| Crystal | Method | Remark | VBO (BiOI relative to In₂Se₃-oct) [eV] |
|---|---|---|---|
| monolayer In2Se3-oct stacked on monolayer BiOI | r²SCAN+rVV10 with HSE06 band edges | this method failed a lab check: barrier for holes | 0.0693 |